First-principles data

Crystal & System & Theory & Remark & Isotropic ⁸⁹Y hyperfine coupling a [MHz] & Axial ⁸⁹Y hyperfine coupling b (A∥ = a + 2b) [MHz] \\
\hline
cubic yttrium oxide & Vac_Y, charge +2, spin 3/2, on the Y site with 6 O at a mean 2.28 Å, about C2 symmetry, nucleus: Y with 6 O at 2.23 to 2.32 Å, 2.28 Å from the atom with the most spin, mean of 2 alike & DD-PBE0 on HSE06 geometries & the state is in doubt; the ground state is unsure; the isotropic part lacks core polarization & 1.65 & -0.32 \\